DFT results

Calculations on Ba2AuScO4 (space group P4/mmm) with r2SCAN yield a B/G ratio of 2.68, a longitudinal wave velocity of 4.63 km s⁻¹, a transverse elastic wave velocity v_t of 2.31 km s⁻¹, a Debye-averaged speed of sound of 2.59 km s⁻¹, a Debye temperature of 296 K and a minimum phonon thermal conductivity of 0.76 W m⁻¹ K⁻¹.
With r2SCAN, we obtain for Sc2Ir3Sn2 (space group R3m) (remark: metallic, and in good metals electrons carry most of the heat) a B/G ratio of 2.09, a longitudinal wave velocity of 4.80 km s⁻¹, a transverse elastic wave velocity v_t of 2.59 km s⁻¹, a Debye-averaged speed of sound of 2.89 km s⁻¹, a Debye temperature of 327 K and a minimum phonon thermal conductivity of 0.80 W m⁻¹ K⁻¹.
With r2SCAN, we obtain for Y12Ni5Al (space group Immm) (remark: metallic, and in good metals electrons carry most of the heat) a B/G ratio of 2.22, a longitudinal wave velocity of 4.23 km s⁻¹, a transverse elastic wave velocity v_t of 2.25 km s⁻¹, a Debye-averaged speed of sound of 2.51 km s⁻¹, a Debye temperature of 257 K and a minimum phonon thermal conductivity of 0.57 W m⁻¹ K⁻¹.
With r2SCAN, we obtain for FeNi3Pt (space group P-1) (remark: metallic, and in good metals electrons carry most of the heat) a B/G ratio of 2.55, a longitudinal wave velocity of 5.23 km s⁻¹, a transverse elastic wave velocity v_t of 2.65 km s⁻¹, a Debye-averaged speed of sound of 2.97 km s⁻¹, a Debye temperature of 388 K and a minimum phonon thermal conductivity of 1.1 W m⁻¹ K⁻¹.
Calculations on KSrAs (space group Pnma) with r2SCAN+rVV10 yield a B/G ratio of 1.96, a longitudinal wave velocity of 3.63 km s⁻¹, a transverse elastic wave velocity v_t of 2.00 km s⁻¹, a Debye-averaged speed of sound of 2.23 km s⁻¹, a Debye temperature of 206 K and a minimum phonon thermal conductivity of 0.41 W m⁻¹ K⁻¹.
With r2SCAN, we obtain for Ta5VRu6 (space group Immm) (remark: metallic, and in good metals electrons carry most of the heat) a B/G ratio of 2.60, a longitudinal wave velocity of 5.25 km s⁻¹, a transverse elastic wave velocity v_t of 2.65 km s⁻¹, a Debye-averaged speed of sound of 2.97 km s⁻¹, a Debye temperature of 355 K and a minimum phonon thermal conductivity of 0.95 W m⁻¹ K⁻¹.
Calculations on LaCu2Zn (space group R-3m) with r2SCAN (remark: metallic, and in good metals electrons carry most of the heat) yield a B/G ratio of 2.59, a longitudinal wave velocity of 4.03 km s⁻¹, a transverse elastic wave velocity v_t of 2.04 km s⁻¹, a Debye-averaged speed of sound of 2.28 km s⁻¹, a Debye temperature of 253 K and a minimum phonon thermal conductivity of 0.63 W m⁻¹ K⁻¹.
Calculations on Ba(XeF2)5(AsF6)2 (space group Fmmm) with r2SCAN yield a B/G ratio of 3.16, a longitudinal wave velocity of 2.51 km s⁻¹, a transverse elastic wave velocity v_t of 1.18 km s⁻¹, a Debye-averaged speed of sound of 1.33 km s⁻¹, a Debye temperature of 150 K and a minimum phonon thermal conductivity of 0.39 W m⁻¹ K⁻¹.
Calculations on SrZrGeO5 (space group C2/c) with r2SCAN yield a B/G ratio of 2.30, a longitudinal wave velocity of 5.91 km s⁻¹, a transverse elastic wave velocity v_t of 3.10 km s⁻¹, a Debye-averaged speed of sound of 3.47 km s⁻¹, a Debye temperature of 427 K and a minimum phonon thermal conductivity of 1.2 W m⁻¹ K⁻¹.
With r2SCAN, we obtain for Sc2Pt3Zn2 (space group C2/m) (remark: metallic, and in good metals electrons carry most of the heat) a B/G ratio of 3.07, a longitudinal wave velocity of 3.89 km s⁻¹, a transverse elastic wave velocity v_t of 1.86 km s⁻¹, a Debye-averaged speed of sound of 2.09 km s⁻¹, a Debye temperature of 243 K and a minimum phonon thermal conductivity of 0.64 W m⁻¹ K⁻¹.
With r2SCAN+rVV10, we obtain for germanium(II) bromide (space group P21/c) a B/G ratio of 1.71, a longitudinal wave velocity of 2.38 km s⁻¹, a transverse elastic wave velocity v_t of 1.37 km s⁻¹, a Debye-averaged speed of sound of 1.52 km s⁻¹, a Debye temperature of 146 K and a minimum phonon thermal conductivity of 0.30 W m⁻¹ K⁻¹.
Calculations on Sc2ZrAu2 (space group P4/mbm) with r2SCAN (remark: metallic, and in good metals electrons carry most of the heat) yield a B/G ratio of 3.18, a longitudinal wave velocity of 4.13 km s⁻¹, a transverse elastic wave velocity v_t of 1.94 km s⁻¹, a Debye-averaged speed of sound of 2.19 km s⁻¹, a Debye temperature of 237 K and a minimum phonon thermal conductivity of 0.59 W m⁻¹ K⁻¹.
Calculations on HfTa4B6 (space group Cmmm) with r2SCAN (remark: metallic, and in good metals electrons carry most of the heat) yield a B/G ratio of 1.24, a longitudinal wave velocity of 6.70 km s⁻¹, a transverse elastic wave velocity v_t of 4.18 km s⁻¹, a Debye-averaged speed of sound of 4.61 km s⁻¹, a Debye temperature of 620 K and a minimum phonon thermal conductivity of 1.7 W m⁻¹ K⁻¹.
With r2SCAN, we obtain for Ag4HgSi2S7 (space group Cc) a B/G ratio of 3.66, a longitudinal wave velocity of 3.83 km s⁻¹, a transverse elastic wave velocity v_t of 1.71 km s⁻¹, a Debye-averaged speed of sound of 1.93 km s⁻¹, a Debye temperature of 206 K and a minimum phonon thermal conductivity of 0.52 W m⁻¹ K⁻¹.
With r2SCAN, we obtain for ScCu2Si (space group Cmcm) (remark: metallic, and in good metals electrons carry most of the heat) a B/G ratio of 1.96, a longitudinal wave velocity of 6.10 km s⁻¹, a transverse elastic wave velocity v_t of 3.36 km s⁻¹, a Debye-averaged speed of sound of 3.75 km s⁻¹, a Debye temperature of 458 K and a minimum phonon thermal conductivity of 1.2 W m⁻¹ K⁻¹.
Calculations on Mn2(AsO4)(OH) (space group Pnnm) with r2SCAN+U yield a B/G ratio of 2.51, a longitudinal wave velocity of 5.52 km s⁻¹, a transverse elastic wave velocity v_t of 2.82 km s⁻¹, a Debye-averaged speed of sound of 3.16 km s⁻¹, a Debye temperature of 399 K and a minimum phonon thermal conductivity of 1.1 W m⁻¹ K⁻¹.